DFT results

compound & system & functional & remark & change in adsorption energy from the clean surface (positive if weaker) [eV] \\
\hline
NH$_2$(ads) on Ir(211) with an initial EtCp coverage of 1.6 per nm² & surface cell area 1.82 nm² & r2SCAN+rVV10//rev-vdW-DF2 & the same calculation in rev-vdW-DF2 missed its lab check on clean surfaces; the clean surface's cell may differ in width & 0.20 \\
SiH$_3$CH$_3$* on Si-terminated Mo$_3$Si(110) precovered with 8.9 Si*/nm² & surface cell area 1.35 nm² & r2SCAN+rVV10//rev-vdW-DF2 & the same calculation in rev-vdW-DF2 missed its lab check on clean surfaces; it binds differently on the clean surface & 1.18 \\
WO2Cl2 adsorbed on Si-terminated tetragonal WSi2(112) precovered with 8.0 Cl per nm² & 1.24 nm² cell & r2SCAN+rVV10//rev-vdW-DF2 & the same calculation in rev-vdW-DF2 missed its lab check on clean surfaces; the surface itself rearranges; the layer rearranges into a higher form than its reference, and a lower one may exist; an adsorbed state may be short-lived; it may split as it lands; the layer has a lower arrangement that the search missed; may include a further rebuilding of the surface & 2.16 \\
NH3 adsorbed on Rh(211) precovered with 1.7 hfac per nm² & 1.78 nm² cell, hfac: hexafluoroacetylacetonate & optB88-vdW//rev-vdW-DF2 & the same calculation in rev-vdW-DF2 missed its lab check on clean surfaces; the layer has a lower arrangement that the search missed; the search may have missed a lower arrangement of the layer; the clean surface's cell may differ in width & -0.48 \\
acac adsorbed on Al-terminated θ-CuAl2(001) precovered with 10.9 Al per nm² & 1.83 nm² cell, acac: acetylacetonate & rev-vdW-DF2 & this method missed its lab check on clean surfaces; the surface itself rearranges; the layer rearranges into a higher form than its reference, and a lower one may exist; the clean surface's cell may differ in width & 0.41 \\
TiI4 adsorbed on Al-terminated γ-TiAl(110) precovered with 17.5 Al per nm² & 1.37 nm² cell & RPBE//rev-vdW-DF2 & the same calculation in rev-vdW-DF2 missed its lab check on clean surfaces; an adsorbed state may be short-lived; it may split as it lands; may include the slab's own magnetism; it binds differently on the clean surface & -0.41 \\
SiH$_3$N(CH$_3$)$_2$ adsorbed on the (100) face of CoSi terminated by both cobalt and silicon and already bearing 13.7 silicon adatoms per square nanometer & surface cell area 1.17 nm² & RPBE//rev-vdW-DF2 & the same calculation in rev-vdW-DF2 missed its lab check on clean surfaces; an adsorbed state may be short-lived; it may split as it lands; it binds differently on the clean surface & 0.77 \\
SiH$_2$Cl$_2$ on Si-terminated C54 TiSi$_2$(111) with a preadsorbed iodine density of 5.9 × 10¹⁴ atoms/cm² & surface cell area 1.36 nm² & optB88-vdW//rev-vdW-DF2 & the same calculation in rev-vdW-DF2 missed its lab check on clean surfaces; the surface itself rearranges; the layer rearranges into a lower form than its reference; an adsorbed state may be short-lived; it binds differently on the clean surface & -0.10 \\
MoBr$_4$ on O-precovered Mo(110) (10.7 O/nm²) & surface cell area 1.12 nm² & rev-vdW-DF2 & this method missed its lab check on clean surfaces; a bond is so stretched that an adsorbate may be little more than its pieces; the layer rearranges into a higher form than its reference, and a lower one may exist; it may split as it lands; an adsorbed state may be short-lived; the layer has a lower arrangement that the search missed & 3.23 \\
O2 adsorbed on Ru(10-15) precovered with 1.8 (EtCp) per nm² & 1.69 nm² cell & rev-vdW-DF2 & this method missed its lab check on clean surfaces; an adsorbed state may be short-lived; it may split as it lands; the clean surface's cell may differ in width & 0.59 \\
Ti(CH$_3$)Cl$_3$* on Al-terminated Al$_3$Ti(110) precovered with 17.1 Al*/nm² & surface cell area 1.4 nm² & rev-vdW-DF2 & this method missed its lab check on clean surfaces; the clean surface was searched harder than the layer; it binds differently on the clean surface & 1.77 \\
AlCl3 on Al/Co-terminated CoAl(110) with 3.3 preadsorbed PF3 per nm² & supercell area of 0.91 nm² & optB88-vdW//rev-vdW-DF2 & the same calculation in rev-vdW-DF2 missed its lab check on clean surfaces; an adsorbed state may be short-lived; it may split as it lands & 0.04 \\
SiH$_3$Cl on EtCp-precovered (1.9 nm⁻²) Ni/Si-terminated NiSi(111) & surface cell area 1.54 nm² & optB88-vdW//rev-vdW-DF2 & the same calculation in rev-vdW-DF2 missed its lab check on clean surfaces; an adsorbed state may be short-lived; the clean surface's cell may differ in width; it binds differently on the clean surface & -0.08 \\
AlH(CH3) adsorbed on Al/Ir-terminated IrAl(110) precovered with 7.8 CH3 per nm² & 1.02 nm² cell & RPBE//rev-vdW-DF2 & the same calculation in rev-vdW-DF2 missed its lab check on clean surfaces; the surface itself rearranges; the layer rearranges into a higher form than its reference, and a lower one may exist; a bond is so stretched that an adsorbate may be little more than its pieces & 2.40 \\
single H atom on the (111) facet of Al$_3$Sc terminated by both Al and Sc, precovered with 10.3 H per square nanometre & surface cell area 2.03 nm² & RPBE//rev-vdW-DF2 & the same calculation in rev-vdW-DF2 missed its lab check on clean surfaces; the clean surface's cell may differ in width & 0.39 \\
adsorbed SiH$_2$I on the Si-terminated CoSi$_2$(111) slab with a preadsorbed iPr-dad coverage of 0.7 nm⁻² & 1.49 nm² cell, iPr-dad: 1,4-diisopropyl-1,4-diazabutadiene & optB88-vdW//rev-vdW-DF2 & the same calculation in rev-vdW-DF2 missed its lab check on clean surfaces; the clean surface's cell may differ in width & -0.23 \\
Ni(CH2CHCH2)Cp adsorbed on Si-terminated NiSi2(111) precovered with 5.2 CH2CHCH2 per nm² & surface cell area 1.15 nm² & optB88-vdW//rev-vdW-DF2 & the same calculation in rev-vdW-DF2 missed its lab check on clean surfaces; the search may have missed a lower arrangement of the layer; it binds differently on the clean surface & 1.04 \\
AlH3(N(CH3)3) adsorbed on Al/Ni-terminated NiAl(110) precovered with 2.4 dmap per nm² & 1.64 nm² cell, dmap: 1-dimethylamino-2-propoxide & RPBE//rev-vdW-DF2 & the same calculation in rev-vdW-DF2 missed its lab check on clean surfaces; the layer has a lower arrangement that the search missed; the clean surface's cell may differ in width & 0.06 \\
Ru(acac)2 adsorbed on Al-terminated RuAl(100) precovered with 13.6 O per nm² & 1.61 nm² cell, acac: acetylacetonate & optB88-vdW//rev-vdW-DF2 & the same calculation in rev-vdW-DF2 missed its lab check on clean surfaces; the surface itself rearranges; the layer rearranges into a lower form than its reference; an adsorbed state may be short-lived; the layer has a lower arrangement that the search missed; the search may have missed a lower arrangement of the layer; may include a further rebuilding of the surface; the clean surface was searched harder than the layer & 3.70 \\
SiH$_3$CH$_3$/CO-covered δ-Ni$_2$Si(100) (b < a < c, Ni-terminated, 5.7 CO/nm²) & surface cell area 1.05 nm² & r2SCAN+rVV10//rev-vdW-DF2 & the same calculation in rev-vdW-DF2 missed its lab check on clean surfaces; the layer rearranges into a higher form than its reference, and a lower one may exist; it may split as it lands & 0.46 \\